According to r2SCAN+rVV10, the etch step *GaF + F2(g) → *GaF-F + F (on 1 As), where F is shared with Ga (F2 splitting its F-F bond; once the site has reacted with 1 F2) on clean (110) facet of GaAs (1.35 nm² slab model) (remark: its k-points omit Γ, so the gap may be too wide) has a calculated gap of the thin slab with its surface states (before the step) of 1.71 eV and a calculated gap of the thin slab with its surface states (with the products adsorbed) of 1.62 eV.
According to r2SCAN+rVV10, the etch step *GaCl + Cl2(g) → *GaCl-Cl + Cl (on 1 P), where Cl is shared with Ga (Cl2 splitting its Cl-Cl bond; once the site has reacted with 1 Cl2) on clean (110) facet of GaP (1.25 nm² slab model) (remark: its k-points omit Γ, so the gap may be too wide) has a calculated gap of the thin slab with its surface states (before the step) of 1.83 eV and a calculated gap of the thin slab with its surface states (with the products adsorbed) of 1.78 eV.
At the HSE06-D3(BJ)//r2SCAN+rVV10 level, the reaction O-SiH2Me* + O → O-SiH2(CH2)* + OH (hydrogen abstraction by a radical; following O-H* + SiH3Me → O-SiH2Me* + H2; the grafted Si is bonded to one O of the surface) on α-cristobalite SiO2(101) with a single-silanol surface concentration of 4.9 × 10¹⁴ cm⁻² (lateral cell size 1.63 nm²) shows a calculated gap of the thin slab with its surface states (before the step) of 7.32 eV, a highest occupied level of the slab (before the step, relative to vacuum) of -8.61 eV, a lowest unoccupied level of the slab (before the step, relative to vacuum) of -1.29 eV, a calculated gap of the thin slab with its surface states (after the step, with any gaseous product gone) of 3.85 eV, a highest occupied level of the slab (after the step, with any gaseous product gone, relative to vacuum) of -7.02 eV and a lowest unoccupied level of the slab (after the step, with any gaseous product gone, relative to vacuum) of -3.16 eV.
At the HSE06-D3(BJ)//r2SCAN+rVV10 level, the etch step *LaBr + *O + HBr(g) → *LaBr-Br + *O-H (HBr splitting its H-Br bond; once the site has reacted with 1 HBr) on adsorbate-free hexagonal La2O3(0001) (1.20 nm² slab model) shows a calculated gap of the thin slab with its surface states (before the step) of 5.22 eV, a highest occupied level of the slab (before the step, relative to vacuum) of -6.82 eV and a lowest unoccupied level of the slab (before the step, relative to vacuum) of -1.60 eV.
At the HSE06-D3(BJ)//r2SCAN+rVV10 level, the etch step ClF3(g) → ClF (on 1 N) + 2 F (each on 1 Ga) (ClF3 breaking its Cl-F bond) on clean (10-10) facet of GaN (0.99 nm² slab model) (remark: the path was followed in a higher electronic state) shows a calculated gap of the thin slab with its surface states (with the products adsorbed) of 1.56 eV.
At the HSE06-D3(BJ)//r2SCAN+rVV10 level, the etch step (*N)SiF3 + HF(g) + H2O(g) → *NH + H2O(g) + SiF4(g) (HF breaking the last Si-N back bond, with H2O as the proton's relay; once the site has reacted with 2 HF; the site also has a dative bond to *NH2) on β-phase Si3N4 (10-10) surface functionalized with NH2 at 4.5 groups/nm² and NH at 4.5 groups/nm² (1.32 nm² slab model) shows a calculated gap of the thin slab with its surface states (before the step) of 4.70 eV, a highest occupied level of the slab (before the step, relative to vacuum) of -5.64 eV, a lowest unoccupied level of the slab (before the step, relative to vacuum) of -0.94 eV, a calculated gap of the thin slab with its surface states (after the step, with any gaseous product gone) of 4.58 eV, a highest occupied level of the slab (after the step, with any gaseous product gone, relative to vacuum) of -5.45 eV and a lowest unoccupied level of the slab (after the step, with any gaseous product gone, relative to vacuum) of -0.87 eV.
According to HSE06-D3(BJ)//r2SCAN+rVV10, the etch step (*NH)(*O)Si(OH)2 + H2O(g) → (*NH)Si(OH)3 + *OH (H2O breaking the Si-O back bond, with a neighbouring group of the surface as the proton's relay; once the site has reacted with 1 H2O) on amorphous Si2N2O with 1.7 NH2, 3.4 OH and 3.4 NH per nm² (at the Si that starts bonded to O at 1.62, O at 1.63, O at 1.66 and N at 1.71 Å, whose 1.66 Å bond breaks, 1.18 nm² cell) (remark: one patch of a glass that a learned potential made; one site of one small amorphous model; the surface is metastable, as it has a lower form) has a calculated gap of the thin slab with its surface states (before the step) of 5.05 eV, a highest occupied level of the slab (before the step, relative to vacuum) of -5.99 eV and a lowest unoccupied level of the slab (before the step, relative to vacuum) of -0.93 eV.
According to HSE06-D3(BJ)//r2SCAN+rVV10, the etch step (*Si)(*SiH)SiBr2 + Br2(g) → (*SiH)SiBr3 + *SiBr (Br2 breaking the Si-Si back bond; once the site has reacted with 1 HBr) on Si(110), with one H on each top Si atom (1.25 nm² cell) (remark: its k-points omit Γ, so the gap may be too wide; the group breaks off before the etchant binds) has a calculated gap of the thin slab with its surface states (at the transition state) of 1.33 eV.
At the r2SCAN+rVV10 level, the reaction O-H* + SiH2Cl2 → O-SiH2Cl* + HCl (first ligand exchange) on chlorinated α-Al2O3(0001) surface: 5.1 terminal Cl per nm², 5.1 bridging OH per nm² (lateral cell size 1.37 nm²) shows a calculated gap of the thin slab with its surface states (before the step) of 5.96 eV and a calculated gap of the thin slab with its surface states (after the step, with any gaseous product gone) of 5.39 eV.
According to HSE06-D3(BJ)//r2SCAN+rVV10, the etch step (*C)3Si• + PF5(g) → (*C)3SiF + PF4(g) (the dangling bond taking F from PF5) on 4H-SiC(0001), with one H on each top Si atom (0.98 nm² cell) (remark: on the hexagonally stacked one of this polytype's two terraces) has a calculated gap of the thin slab with its surface states (before the step) of 2.21 eV, a highest occupied level of the slab (before the step, relative to vacuum) of -5.63 eV, a lowest unoccupied level of the slab (before the step, relative to vacuum) of -3.42 eV, a calculated gap of the thin slab with its surface states (at the transition state) of 1.22 eV, a calculated gap of the thin slab with its surface states (after the step, with any gaseous product gone) of 3.42 eV and a highest occupied level of the slab (after the step, with any gaseous product gone, relative to vacuum) of -6.71 eV.
At the HSE06-D3(BJ)//r2SCAN+rVV10 level, the etch step (*Ge)2GeH2 → the surface without it + GeH2(g) (GeH2 leaving; once the site has reacted with 1 H2) on (2×1)-reconstructed Si0.5Ge0.5(100) surface with each dimer atom terminated by one hydrogen atom (1.22 nm² slab model) (remark: its k-points omit Γ, so the gap may be too wide; one random arrangement of the alloy) shows a calculated gap of the thin slab with its surface states (before the step) of 2.14 eV, a highest occupied level of the slab (before the step, relative to vacuum) of -5.27 eV, a lowest unoccupied level of the slab (before the step, relative to vacuum) of -3.13 eV, a calculated gap of the thin slab with its surface states (after the step, with any gaseous product gone) of 0.99 eV, a highest occupied level of the slab (after the step, with any gaseous product gone, relative to vacuum) of -5.34 eV and a lowest unoccupied level of the slab (after the step, with any gaseous product gone, relative to vacuum) of -4.35 eV.
At the r2SCAN+rVV10 level, the etch step *PH + HF(g) → F (on 1 In) + *PH-H (HF splitting its H-F bond; once the site has reacted with 1 HF) on clean (110) facet of InP (1.47 nm² slab model) (remark: its k-points omit Γ, so the gap may be too wide; the saddle covers only a later part of the step) shows a calculated gap of the thin slab with its surface states (at the transition state) of 1.90 eV.
At the r2SCAN+rVV10 level, the etch step CH3F(g) → CH3 (near the surface, with no covalent bond to it) + F (on 2 Mo) (CH3F breaking its C-F bond) on monolayer MoS2 with one in 16 top-layer S atoms missing (1.40 nm² slab model) (remark: its k-points omit Γ, so the gap may be too wide) shows a calculated gap of the thin slab with its surface states (before the step) of 1.22 eV, a calculated gap of the thin slab with its surface states (at the transition state) of 0.74 eV and a calculated gap of the thin slab with its surface states (with the products adsorbed) of 0.79 eV.
At the HSE06-D3(BJ)//r2SCAN+rVV10 level, the reaction PH3(g) → PH2* + H* (dissociative adsorption) at the two atoms of one dimer (bare As and bare As) on clean AlAs(001)-c(4×4)β (mid-block dimer, 1.28 nm² cell) (remark: its k-points omit Γ, so the gap may be too wide) shows a calculated gap of the thin slab with its surface states (before the step) of 1.63 eV, a highest occupied level of the slab (before the step, relative to vacuum) of -5.55 eV, a lowest unoccupied level of the slab (before the step, relative to vacuum) of -3.92 eV and a calculated gap of the thin slab with its surface states (at the transition state) of 1.40 eV.